With HSE06, we obtain for the (110) surface of VNi (P4/mmm) (10.6 Å film) a WF of 4.23 eV. With r²SCAN+rVV10, we obtain for a neutral vacant Ba site (8-fold site) in Ba$_{2}$SiSe$_{4}$ (Ama2, No. 40) (supercell of 28 atoms) (remark: doubtful: the moment doesn't fit the electron count, so bands are partly filled on this k-mesh) a cell spin magnetic moment of 1.5 μB and a highest spin moment of any atom of 0.359 μB.